With RPBE at r²SCAN's lattice, we obtain for interstitial Si in 3C-SiC (F-43m) (3C polytype, charge +4, Td symmetry) a mean separation of the defect's silicon atom from 4 neighbouring carbon atoms of 1.833 Å.